Calculated properties

Cu2GeSiO6 in R3; LDA; magnetic moment 0.20 μB per atom